TlYTe<sub>2</sub> (R3m) by BLYP (remark: without LO-TO splitting) => highest Γ-point phonon frequency 156 cm^-1
HfVAl (P4/nmm) by DFT (PBEsol) (remark: without LO-TO splitting) => highest Γ-point phonon frequency 364 cm^-1
BaBiSe<sub>3</sub> (C2/m) by DFT (PBEsol) (remark: without LO-TO splitting) => highest Γ-point phonon frequency 222 cm^-1
Ca4AuCu (I422), +1% biaxial strain in the (001) plane by r2SCAN meta-GGA (remark: without LO-TO splitting) => highest Γ-point phonon frequency 190 cm^-1
Sc<sub>2</sub>SnSb (R-3m) by HISS (remark: without LO-TO splitting) => highest Γ-point phonon frequency 247 cm^-1
C11b Zr<sub>2</sub>Pd by HSE06 hybrid DFT (remark: without LO-TO splitting) => highest Γ-point phonon frequency 238 cm^-1
CaIrRuGe<sub>2</sub> (I-4m2) by DFT (PBEsol) (remark: without LO-TO splitting) => highest Γ-point phonon frequency 277 cm^-1
Ag2AuZn3 (R-3m) by MACE-MPA-0 (machine-learned potential) (remark: without LO-TO splitting) => highest Γ-point phonon frequency 269 cm^-1